Calculated properties

Formula; Space group; System; Method; Remark; Result
YAu2; I4/mmm; r2SCAN structure; r²SCAN + Boltzmann transport with a constant mean free path; "this method missed its lab check; the mean Hall coefficient's sign depends on the scattering that is assumed; the bands' parts of the mean Hall coefficient nearly cancel, so unequal scattering could change even its sign"; "ordinary R_H (B ∥ a, B → 0, 295 K) -1.47 ×10⁻¹⁰ m³/C; ordinary Hall coefficient R_0 in the low-field limit (T = 295 K, H ∥ c, negative for electrons) 2.89 ×10⁻¹⁰ m³/C; ordinary R_H at 295 K (low-field limit, directional average, negative if electron-like) -0.016 ×10⁻¹⁰ m³/C"
monoclinic ZrO₂ (P21/c) alloyed with Si at 6.25% of the metal sites; -; stress-free, Zr₃₀Si₂O₆₄ SQS supercell, one configuration; r²SCAN+rVV10; -; "direction-averaged clamped-strain static permittivity 18.7; smallest principal component of the clamped static dielectric tensor 16.0; intermediate principal static dielectric constant at constant strain 19.0; largest principal static ε_r at constant strain 21.0"
SrTiO₃–CaHfO₃ perovskite superlattice with (001) orientation; -; Pc phase at zero stress, repeating sequence of 1 and 1 cation layers; r²SCAN+rVV10; not checked against measurements; "mean Sr–X distance (X = bonded atom) 2.648 angstrom; minimum bond length around Sr 2.449 angstrom; ECN of Sr 8.4; largest strontium shift from the ideal position 0.14 angstrom; mean Ca–X distance (X = bonded atom) 2.508 angstrom; minimum bond length around Ca 2.375 angstrom"
clean Si(100)-p(2×2) surface with asymmetric dimers; -; "C atom (bonded to 3 H and Si; one of 3 alike) of intact adsorbed SiMe3(OMe), adsorbed at a surface density of 0.85 × 10¹⁴ per cm²"; r²SCAN on r²SCAN+rVV10 geometries; at best metastable, as a reacted form is lower; "ground-state q_Bader(C) -0.79 e; QTAIM charge of C in the presence of the core hole, including the hole's charge -1.45 e; increase in the adsorbate's Bader electron population with the core hole (an overestimate of the charge transfer) 0.15; difference between the highest and lowest initial-state C 1s shifts of like atoms 0.35 eV"
clean (111) facet of Cu; -; "reaction ethanedithiol → HS* + C2H4* + HS* (in which further bonds part too; ethanedithiol = 1,2-ethanedithiol), 0.88 nm² surface unit cell, gas-phase pressure of 10 Pa"; transition-state theory on r²SCAN+rVV10; "this method missed its lab check on sticking probabilities; other bonds change too; with estimated vibrations"; "common logarithm of the net per-site reaction rate in s⁻¹ at 150 °C, competition from other reactions ignored 4.4; common logarithm of the net per-site reaction rate in s⁻¹ at 250 °C, competition from other reactions ignored 4.4; common logarithm of the net per-site reaction rate in s⁻¹ at 350 °C, competition from other reactions ignored 4.3; common logarithm of the net per-site reaction rate in s⁻¹ at 450 °C, competition from other reactions ignored 3.8"
free-standing (110) slab of monoclinic (P21/c) HfO₂ with 8 cation layers; -; after adsorption of 4 H₂O per 38 Å² on each of the two surfaces; PBEsol on r²SCAN+rVV10 geometries; the same calculation in r2SCAN+rVV10 missed its lab check; "specific surface energy (mean of both faces, relative to the crystal and free H2O at 0 K) -0.72 J/m²; [E(slab + n H₂O) − E(bare slab) − n E(H₂O)]/n -1.329 eV"
a-InGaZnO₄; -; "Ga atom (bonded to 4 O; 2.47 Å from the defect) at interstitial H (charge +1; as a hydroxyl; nearest metals In at 2.5 Å, Ga at 2.5 Å, Zn at 2.5 Å, In at 2.5 Å and In at 3.0 Å)"; LAK on r²SCAN geometries; "such values missed their lab check; a learned potential made the glass"; C_Q(⁷¹Ga) 27.3 MHz
TiN(100) (clean surface); -; "reaction WF6 → WF5* + F* at a full inhibitor layer of aniline (bound by aniline → C6H6N* + ½ H2; 4.5 per nm²), less one molecule per cell,, cell footprint 1.78 nm²"; r²SCAN+rVV10; not checked against measurements; reaction energy from the separated reactants to the adsorbed products -3.74 eV
hexagonal La₂O₃; -; Zn substituting for La (Zn_La), μ_tot(q = +1) = 2 μB, μ_tot(q = 0) = 1 μB; r2SCAN; "the same atoms are lower as another defect; from an extrapolated curve; such values missed their lab check"; Franck–Condon shift d_FC in charge state +1, from the geometry of charge state 0 0.81 eV
isolated neutral Pd–Cs atom pair; -; most stable electronic state found within the spin-unrestricted approach; scalar-relativistic r²SCAN; -; "number of unpaired electrons (n_α − n_β) at r = 1.4 Å 1; number of unpaired electrons (n_α − n_β) at r = 1.5 Å 1; number of unpaired electrons (n_α − n_β) at r = 1.6 Å 1; number of unpaired electrons (n_α − n_β) at r = 1.8 Å 1; number of unpaired electrons (n_α − n_β) at r = 2 Å 1; number of unpaired electrons (n_α − n_β) at r = 2.2 Å 1"
reaction Ru(PhEt)(chd)* → Ru(cyclo[C(CHCH3)CHCHCHCHCH])(chd)* + H* on Ru(0001) precovered with 7.5 NH per nm²; -; 1.59 nm² cell, PhEt: ethylbenzene, chd: 1,3-cyclohexadiene; RPBE//rev-vdW-DF2; any barrier to entering the layer is left out; transition-state energy relative to the gas-phase reactant 2.52 eV
rutile TiO₂; P4₂/mnm, No. 136; O vacancy (V_O), charge +1, spin 1/2, about Cs symmetry, nucleus: O with 3 Ti at 1.75 to 2.03 Å, 2.03 Å from the atom with the most spin; HSE06; "the defect's images may have set the spin's place; its structure isn't quite that of the measured centre"; "a_iso(¹⁷O) 6.15 MHz; uniaxial hyperfine constant b of the oxygen-17 nucleus (A∥ = a + 2b) -2.41 MHz; quadrupolar coupling constant χ of oxygen-17 1.37 MHz; η_Q 0.57; net unpaired spin inside the atomic Voronoi polyhedron 0.013 electrons; site-projected net spin of s character (PAW sphere) -0.001 electrons"